DFT results

At the DFT-PBEsol level, GeRu2Si in P4/mmm (+1% biaxial strain parallel to (110)) shows a mean atomic volume of 13.1 A^3/atom. According to SevenNet-l3i5 (machine-learned potential), HfN5Ti4 in C2/m has a mean atomic volume of 10.1 A^3/atom. At the revTPSS level, CdTe2Zn in P-4m2 shows a mean atomic volume of 31.4 A^3/atom. According to MS2, Ga4Mn in Im-3m has a mean atomic volume of 17.0 A^3/atom.